Simulation summary

r2SCAN+rVV10 predicts that perovskite-structured KNbO₃ (coherently strained (001) film, biaxial ε_∥ = -2%, P4mm symmetry, referred to pseudocubic axes with b ≥ a) (remark: not checked against measurements) has a site-averaged Nb polar displacement δ_a of 0.000 Å, a polar displacement parallel to b averaged over niobium sites of 0.000 Å and a polar displacement parallel to c averaged over niobium sites of 0.207 Å.